crystal & symmetry & case & functional & remark & result \\
\hline
wurtzite AlN & - & C interstitial defect (C_i), M_tot = 2 μ_B at q = 0, M_tot = 1 μ_B at q = -1, metastable state at q = 0 & HSE06 & the spin is unsure & acceptor ionization energy (0/−1) 3.59 eV; (0/−1) defect level below the bottom of the conduction band 2.00 eV \\
Se_i (within the layer) in free-standing monolayer MoSSe (Janus 2H) & - & - & r2SCAN+rVV10 + SOC & the same atoms are lower as another defect; such values missed their lab check & acceptor ionization energy (0/−1) 1.85 eV; (0/−1) defect level below the bottom of the conduction band -0.25 eV; (0/-1) charge transition level relative to the vacuum level -3.96 eV \\
ceria (CeO2) & Fm-3m & interstitial W & r2SCAN with HSE06 band edges & a lower state may be missing; spin-orbit coupling matters here, and is left out; less sure for a partly filled d or f shell; r2SCAN misplaces the host's 4f levels; an unsure finite-size correction; a charge may not be stable; the host's gap may be too narrow & (+4/+3) defect level above the top of the valence band 1.90 eV; (+4/+3) defect level below the bottom of the conduction band 1.73 eV \\
ferroelectric TaLiO3 & - & Ta-site Hf (Hf_Ta) & DD-RSH-CAM & spin-orbit coupling matters here, and is left out; less sure for a partly filled d or f shell; this method missed its lab check & (+3/−1) defect level above the top of the valence band 1.89 eV; (+3/−1) defect level below the bottom of the conduction band 4.74 eV \\
hexagonal BN & - & B-site Ir (Ir_B) & HSE06 & spin-orbit coupling matters here, and is left out; less sure for a partly filled d or f shell; the host's gap may be too narrow & (+1/0) defect level above the top of the valence band 1.56 eV; donor ionization energy (+1/0) 3.96 eV; acceptor ionization energy (0/−1) 3.80 eV; (0/−1) defect level below the bottom of the conduction band 1.72 eV; (−1/−2) defect level above the top of the valence band 4.42 eV; (−1/−2) defect level below the bottom of the conduction band 1.10 eV \\
beta-Ga2O3 & - & Ga-site Ca (Ca_Ga), 4i lattice site, nearest-neighbour shell of 6 O atoms, mean separation 2.00 Å & HSE06 & a lower state may be missing; the host's gap may be too narrow; not checked against measurements & acceptor ionization energy (0/−1) 0.73 eV; (0/−1) defect level below the bottom of the conduction band 3.49 eV \\
Si-I & - & Y interstitial defect (Y_i), minimum-energy configuration at every charge state & r2SCAN & - & (+3/+2) defect level above the top of the valence band 0.00 eV; pressure coefficient of the (+3/+2) charge transition level with respect to the valence band edge -14 meV/GPa; pressure coefficient of the (+3/+2) transition level relative to the conduction band, as depth below the CBM -3 meV/GPa \\
amorphous indium gallium oxide (In:Ga = 1:2 in atomic ratio) with interstitial oxygen & - & site with a peroxide configuration at q = 0, O–Ga and O–In bonds of 1.95 and 2.25 Å on one O and 1.97 and 2.30 Å on the other, respectively & r2SCAN & a learned potential made the glass; not checked against measurements, and a related check on crystals missed; one site in one model; includes a lasting rearrangement of the glass & (0/−2) defect level above the top of the valence band 0.62 eV \\
an extra Sb atom in amorphous Si3N4 & - & mean over cells' lowest sites & r2SCAN+rVV10 on r2SCAN geometries & not checked against measurements; a learned potential made the glass; the guest binds to a flaw of the glass in some cells & (+3/+2) defect level above the top of the valence band 0.89 eV; (+2/+1) defect level above the top of the valence band 0.91 eV; (+1/0) defect level above the top of the valence band 1.69 eV; acceptor ionization energy (0/−1) 1.94 eV \\
wurtzite GaN & - & Ga-site K (K_Ga), net magnetization 1 μB (q = +1), 2 μB (q = 0) & HSE06 & the spin is unsure; may be a broken-symmetry spin state & (+1/0) defect level above the top of the valence band 0.74 eV; donor ionization energy (+1/0) 2.48 eV \\
added Al atom in a-Y2O3 & - & average of the lowest-energy sites of the cells & PBEsol on r2SCAN geometries & not checked against measurements; a learned potential made the glass; charge or spin leaves the guest in some cells; a charge between them is left out, as it didn't stay on the guest & (+3/+1) defect level above the top of the valence band 3.01 eV \\
Ru atom dissolved interstitially in amorphous SiBCN with 8% H content & - & average of the lowest-energy sites of the cells & r2SCAN & not checked against measurements; the glass is a bond-switching model; the guest binds to a flaw of the glass in some cells; charge or spin leaves the guest in some cells & (+2/+1) defect level above the top of the valence band 0.35 eV; (+1/0) defect level above the top of the valence band 0.65 eV \\
Hf_ad on free-standing ML 2H-MoSe2 & - & - & HSE06 & the same atoms are lower as another defect; such values missed their lab check & (+1/0) defect level above the top of the valence band 1.11 eV; donor ionization energy (+1/0) 0.87 eV; (+1/0) charge transition level relative to the vacuum level -4.61 eV; acceptor ionization energy (0/−1) 1.85 eV; (0/−1) defect level below the bottom of the conduction band 0.13 eV; (0/-1) charge transition level relative to the vacuum level -3.88 eV \\
substitutional Au on the W site in freestanding 2H-WS2 monolayer & - & - & HSE06 & such values missed their lab check & (−1/−2) defect level above the top of the valence band 2.74 eV; (−1/−2) defect level below the bottom of the conduction band -0.37 eV; (-1/-2) charge transition level relative to the vacuum level -3.38 eV \\
quartz (SiO2) & P3_221 & Si-site Pb (Pb_Si), net magnetization 1 μB (q = -1), 0 μB (q = -2) & HSE06 & - & (−1/−2) defect level above the top of the valence band 4.98 eV; (−1/−2) defect level below the bottom of the conduction band 2.84 eV \\
zinc-blende InP & F-43m & interstitial Na & r2SCAN+rVV10 with HSE06 band edges + a hydrogenic model with r2SCAN's band mass & a lower state may be missing & (+1/0) defect level above the top of the valence band 1.41 eV; donor ionization energy (+1/0) 0.01 eV \\